{"compound": "IrCuK₂H₆", "space_group": "P3̄m1, no. 164", "system": "neutral copper vacancy defect, relative to the pure elements, supercell of 60 atoms", "method": "MACE-MPA-0 (machine-learned potential)", "remark": "doubtful: the cell's symmetry or starting geometry may have kept it from a lower structure", "defect formation energy [eV]": 0.21}
{"compound": "Ga₄InCu₃Y₂", "space_group": "P4̄m2, no. 115", "system": "neutral interstitial copper, relative to the pure elements, supercell of 30 atoms", "method": "r2SCAN meta-GGA", "defect formation energy [eV]": 1.40}